Calculated properties

With PBE0-D3(BJ), we obtain for the gas-phase reaction ScCl3(CO) → ScCl3 + CO an initial-state Sc-C bond length for the ligand that is lost of 2.412 Å, a sum of Wiberg-Mayer bond orders to the leaving ligand of 0.36, a relaxed force constant of the bond that breaks of 60 N/m, a q_Bader(leaving ligand) in the reactant of 0.03 e and an electronic dissociation energy to frozen fragments of 72 kJ mol⁻¹.